SevenNet-l3i5 (machine-learned potential) gives TaMo$_{3}$ (Immm) a cell volume per atom of 16.4 Å3/atom.
PBEsol gives Cu$_{3}$Se$_{2}$Te (P3m1) (+2% biaxial strain in the (0001) plane) a cell volume per atom of 20.9 Å3/atom.